methylated amorphous SiO2 (a model of SiOCH), with 2.8 Si-CH3 and 1.4 OH per nm², reaction O-H* + TaCl5 → O-TaCl4* + HCl at a full inhibitor layer of (dimethylamino)trimethylsilane (bound by SiMe3(NMe2) + H* → SiC3H9* + C2H7N; 0.7 per nm²), 1.45 nm² cell, gas at 10 Pa by transition-state theory on optB88-vdW//r2SCAN+rVV10 (remark: not checked against measurements; one patch of a glass that a learned potential made; the slab may have a lower form; with estimated vibrations) => log10 of the site-normalised net rate (s⁻¹) at 250 °C, parallel reactions not considered -13.3, log10 of the site-normalised net rate (s⁻¹) at 400 °C, parallel reactions not considered -10.5, log10 of the site-normalised net rate (s⁻¹) at 550 °C, parallel reactions not considered -8.7
amorphous Si$_{3}$N$_{4}$ surface with 4.3 NH$_{2}$ nm⁻² and 4.3 NH nm⁻², reaction Mo(CO)6 → MoC6O6(NH2)* (in which the surface's Si-N bond parts, with what it took from the surface in brackets) at a full inhibitor layer of butylamine (bound by BuNH2 → C4H11N*; 1.7 per nm²), supercell area 1.16 nm², p$_{gas}$ = 10 Pa by transition-state theory on ωB97M-V//r2SCAN+rVV10 (remark: not checked against measurements; its edge-sharing tetrahedra may be unusually reactive; one patch of a glass that a learned potential made; the product can fall back, so it assumes a further step that takes 1 s; the slab has a lower form; with estimated vibrations) => log10 of the site-normalised net rate (s⁻¹) at 150 °C, parallel reactions not considered -11.2, log10 of the site-normalised net rate (s⁻¹) at 250 °C, parallel reactions not considered -9.6, log10 of the site-normalised net rate (s⁻¹) at 350 °C, parallel reactions not considered -9.2
bare Ru(0001) slab, reaction Ru(dmbd)(CO)3 → Ru(dmbd)(CO)2* + CO* (Ru(dmbd)(CO)3 = tricarbonyl(2,3-dimethylbutadiene)ruthenium) at a full inhibitor layer of butanal (bound by butanal → C4H7O* + ½ H2; 3.8 per nm²), supercell area 1.57 nm², p$_{gas}$ = 10 Pa by transition-state theory on rev-vdW-DF2//r2SCAN+rVV10 (remark: not checked against measurements; an unconfirmed saddle; the inhibitors move aside, over an unknown barrier; the product can fall back, so it assumes a further step that takes 1 s; the top may be a constrained point on the way into the layer; with estimated vibrations) => log10 of the site-normalised net rate (s⁻¹) at 150 °C, parallel reactions not considered -13.8, log10 of the site-normalised net rate (s⁻¹) at 250 °C, parallel reactions not considered -11.7, log10 of the site-normalised net rate (s⁻¹) at 350 °C, parallel reactions not considered -11.1
bare W(110) slab, reaction [C4H7O]* + HfCp2Me2 → Me* + [C4H7O]Hf(C5H5)2Me* (HfCp2Me2 = bis(cyclopentadienyl)dimethylhafnium) at a full inhibitor layer of butanal (bound by butanal → C4H7O* + ½ H2; 4.0 per nm²), less one molecule per cell,, supercell area 1.48 nm², p$_{gas}$ = 10 Pa by transition-state theory on optB88-vdW//r2SCAN+rVV10 (remark: not checked against measurements; the product can fall back, so it assumes a further step that takes 1 s; with estimated vibrations) => log10 of the site-normalised net rate (s⁻¹) at 150 °C, parallel reactions not considered -3.1, log10 of the site-normalised net rate (s⁻¹) at 250 °C, parallel reactions not considered -3.3, log10 of the site-normalised net rate (s⁻¹) at 350 °C, parallel reactions not considered -4.8
clean amorphous HfO$_{2}$, reaction Hf(NMe2)4 → Hf(NMe2)3* + NMe2* (Hf(NMe2)4 = tetrakis(dimethylamido)hafnium), supercell area 1.19 nm², p$_{gas}$ = 10 Pa by transition-state theory on HSE06-D3(BJ)//r2SCAN+rVV10 (remark: r2SCAN+rVV10 missed its lab check on sticking probabilities; one patch of a glass that a learned potential made; other bonds change too; the adsorbed molecule has a nearly broken bond) => log10 of the site-normalised net rate (s⁻¹) at 150 °C, parallel reactions not considered 4.1, log10 of the site-normalised net rate (s⁻¹) at 250 °C, parallel reactions not considered 4.1, log10 of the site-normalised net rate (s⁻¹) at 350 °C, parallel reactions not considered 4.0, log10 of the site-normalised net rate (s⁻¹) at 450 °C, parallel reactions not considered 4.0
amorphous Al2O3 with 7.2 OH per nm², reaction O-[C4H12NSi]* + MoOF4 → O-MoOF3* + [C4H12NSi]F at a full inhibitor layer of bis(dimethylamino)dimethylsilane (bound by SiMe2(NMe2)2 + H* → SiC4H12N* + C2H7N; 1.8 per nm²), 1.11 nm² cell, gas at 10 Pa by transition-state theory on optB88-vdW//r2SCAN+rVV10 (remark: not checked against measurements; from a constrained structure, not a true saddle; one patch of a glass that a learned potential made; other bonds change too; the slab has a lower form; with estimated vibrations) => log10 of the site-normalised net rate (s⁻¹) at 250 °C, parallel reactions not considered -3.0, log10 of the site-normalised net rate (s⁻¹) at 400 °C, parallel reactions not considered -2.4, log10 of the site-normalised net rate (s⁻¹) at 550 °C, parallel reactions not considered -2.0